Calculated properties

ωB97X-D3(BJ) run on homogeneous gas reaction in which AlH(C2H5)2 and SiH4 swap ligands to yield AlH2(C2H5) and SiH3CH2CH3 finished: Al–H internuclear separation for the new bond in the first-listed product = 1.59 Å, Mayer bond order (MBO) of the newly formed Al–H bond in the first product = 0.95, Al Hirshfeld charge (first product) = 0.51 e, Si-C distance (new bond, second product) = 1.87 Å, Mayer bond order of the new Si-C bond in the second product = 1.06, Si Hirshfeld charge (product 2) = 0.30 e
ωB97X-D3(BJ) run on the reactant complex of the gas-phase ligand exchange GeH(CH3)3 + Al(CH3)3 → Ge(CH3)4 + AlH(CH3)2, singlet finished: aluminum–hydrogen distance for the bond that the reaction forms = 1.95 Å, bond order (Mayer) of the Al–H bond formed on going from reactants to products = 0.17